Computed values

monoclinic NaSr<sub>2</sub>RuO<sub>6</sub> (space group P2<sub>1</sub>/c, No. 14) by r2SCAN meta-GGA → largest single-site spin moment (m<sub>max</sub>) 0.616 μB
orthorhombic ordered Ga<sub>0.125</sub>Al<sub>0.875</sub>N (space group Amm2, No. 38), neutral vacant Al site (site 3 of 5), 48-atom cell, from the pure elements by r²SCAN+D3(BJ)-ATM → E<sub>f</sub> 8.7 eV
Ba2Se3 (space group I41md), Cl substituting for Se (5-fold site), 1 in 18 by r2SCAN meta-GGA → cell length a 6.222 angstrom, unit-cell parameter c 16.76 angstrom, average distance from the dopant atom to the nearest neighboring atom 3.189 angstrom, change in cell volume per atom -0.284 %
cubic MgRh<sub>2</sub>Si (space group Fm-3m, No. 225), neutral vacant Mg site, 32-atom cell, from the pure elements by HSE06 hybrid DFT (remark: doubtful: it includes the strain energy of another functional's geometry) → E<sub>f</sub> 1.0 eV
monoclinic Si<sub>5</sub>C (space group P2/m, No. 10), Si-site Ga (site 3 of 5), 1 in 20 by MACE-MPA-0 (machine-learned potential) → substitution energy 0.2 eV
trigonal SnHgS<sub>2</sub> (space group P-3m1, No. 164) by r2SCAN meta-GGA → volume per atom 27 Å3/atom
rhombohedral GaAl<sub>5</sub>P<sub>6</sub> (space group R3, No. 146), neutral vacant Ga site, 48-atom cell by r2SCAN meta-GGA → total spin magnetic moment of the cell 3 μB, largest single-site spin moment (m<sub>max</sub>) 0.382 μB
(110) tetragonal VMn<sub>5</sub>Ga<sub>4</sub> surface (space group P4/mmm, No. 123), 6.0 Å film by DFT (PBEsol) (remark: doubtful) → WF 4.8 eV
tetragonal Ta<sub>4</sub>CoP (space group I422, No. 97), P-site Te, 1 in 4 by r²SCAN-L → density of electronic states g(E) within roughly 0.4 eV on either side of the Fermi level 0.626 states/eV per atom
ScIrRuAs2 (space group F222) by HSE06 hybrid DFT → density of electronic states g(E) within roughly 0.4 eV on either side of the Fermi level 0.300 states/eV per atom
AgTl<sub>2</sub>VCl<sub>6</sub>, (10-10) film, about 12 Å thick (on the ordered crystal's own axes), with Br for the outermost Cl by DFT (PBEsol) → WF 5.0 eV
trigonal VMoC (space group P3m1, No. 156), Mo-site Re, 11.1% Re by r2SCAN meta-GGA → cell length a 2.967 angstrom, unit-cell parameter c 4.550 angstrom, avg. dopant–NN distance (3 neighbors) 2.096 angstrom, change in cell volume per atom -0.468 %
monoclinic Mg<sub>2</sub>ZnN<sub>2</sub> (space group C2/m, No. 12) by r²SCAN+D3(BJ)-ATM → theoretical band gap 1.1 eV
BaMgAsH (space group P3m1) by DFT (PBEsol) → volume per atom 21 Å3/atom
monoclinic GaAl<sub>2</sub>B<sub>2</sub>P<sub>2</sub>N<sub>3</sub> (space group Cm, No. 8) by r2SCAN meta-GGA (remark: doubtful: the cell and its end members may not have kept one structure) → ΔH<sub>mix</sub> relative to GaAl<sub>2</sub>B<sub>2</sub>N<sub>5</sub> (Imm2) and GaAl<sub>2</sub>B<sub>2</sub>P<sub>5</sub> (Imm2) 310.4 meV/atom
AgIn3Sb2Te2 (space group P-4m2), Cd substituting for In (next to 2 Sb and 2 Te), 1 in 12 by SCAN+rVV10 (remark: doubtful: it includes the strain energy of another functional's geometry) → substitution energy 0.4 eV
tetragonal MgSc<sub>2</sub>InN (space group P4/mmm, No. 123), neutral antisite Sc on the Mg sublattice, 30-atom cell by HSE12+SOC → density of electronic states g(E) within roughly 0.4 eV on either side of the Fermi level 0.176 states/eV per atom
triclinic HfZr<sub>3</sub>Nb (space group P-1, No. 2) by SevenNet-l3i5 (machine-learned potential) → formation energy from the elements 0.1 eV atom⁻¹
hexagonal Ta<sub>3</sub>B<sub>2</sub>As (space group P6<sub>3</sub>/mmc, No. 194) by TM → density of electronic states g(E) within roughly 0.4 eV on either side of the Fermi level 0.214 states/eV per atom
NbSiSb (space group P4/nmm) by vdW-DF-C09 → density of electronic states g(E) within roughly 0.2 eV on either side of the Fermi level 0.183 states/eV per atom
tetragonal Pb<sub>2</sub>CdS<sub>2</sub>Se (space group I4/mmm, No. 139) by GAM → formation energy from the elements -0.4 eV atom⁻¹
rhombohedral Hf<sub>2</sub>RhAl<sub>3</sub> (space group R-3m, No. 166) by DFT-LDA → density of electronic states g(E) within roughly 0.4 eV on either side of the Fermi level 0.790 states/eV per atom
(110) tetragonal Hf<sub>5</sub>RuRh<sub>4</sub> surface (space group P4/mmm, No. 123), 7.0 Å film by r2SCAN meta-GGA → density of electronic states g(E) within roughly 0.2 eV on either side of the Fermi level 0.516 states/eV per atom
monoclinic NbVB<sub>2</sub> (space group Pm, No. 6) by AM05 (remark: doubtful: it includes the strain energy of another functional's geometry) → ΔH<sub>mix</sub> relative to NbB (Cmcm) and VB (Cmcm) 48.83 meV/atom